Calculated properties

compound, symmetry, system, method, result
Fe13Ge3, "Pm-3m, no. 221", -0.75% uniaxial strain along [110], PBEsol+DMFT, largest lasting moment of a d shell in the paramagnet 2.411 μB; largest instantaneous moment of a d shell 2.644 μB
Ti4C2SnPb, P2/m, -, PBEsol+DMFT, largest lasting moment of a d shell in the paramagnet 0.124 μB; largest instantaneous moment of a d shell 1.578 μB; mass enhancement of the quasiparticles 1.135
epsilon-Ti2N, -, -2.4% biaxial strain in the (100) plane, PBEsol+DMFT, largest lasting moment of a d shell in the paramagnet 0.093 μB; largest instantaneous moment of a d shell 1.561 μB; mass enhancement of the quasiparticles 1.177
CrMo2NbN2, "P4mm, no. 99", +3% biaxial strain in the (001) plane, PBEsol+DMFT, largest lasting moment of a d shell in the paramagnet 2.776 μB; largest instantaneous moment of a d shell 3.168 μB
ZnPd2RuSc4, "R-3m, no. 166", -, PBEsol+DMFT, largest lasting moment of a d shell in the paramagnet 0.054 μB; largest instantaneous moment of a d shell 1.426 μB; mass enhancement of the quasiparticles 1.021
A15 SnNb3, -, +0.8% uniaxial strain along [001], PBEsol+DMFT, largest lasting moment of a d shell in the paramagnet 0.164 μB; largest instantaneous moment of a d shell 1.749 μB; mass enhancement of the quasiparticles 1.129
Au5VAs, "P4/mmm, no. 123", on the lattice of VPd5As, PBEsol+DMFT, largest lasting moment of a d shell in the paramagnet 2.931 μB; largest instantaneous moment of a d shell 3.218 μB
Fe3Si2, R-3m, -2.25% biaxial strain in the (0001) plane, PBEsol+DMFT, largest lasting moment of a d shell in the paramagnet 0.869 μB; largest instantaneous moment of a d shell 1.871 μB; mass enhancement of the quasiparticles 2.222